Computed values

## Hf₀.₅Zr₀.₅O₂:Ba,Nb (6.25 and 12.5 cat%, respectively) in the monoclinic P21/c phase, zero stress, one Hf₁₃Zr₁₃Nb₄Ba₂O₆₄ special quasirandom structure (SQS)
r²SCAN+rVV10 results
remark: the monoclinic phase is strongly distorted
average Bader charge of Nb: 2.87 e
average Bader charge of Hf: 2.72 e
average Bader charge of Zr: 2.68 e
average Bader charge of Ba: 1.55 e
average Bader charge of O: -1.32 e

## hexagonal NbB₂ (No. 191)
r²SCAN results
average Bader charge of Nb: 1.39 e
average Bader charge of B: -0.70 e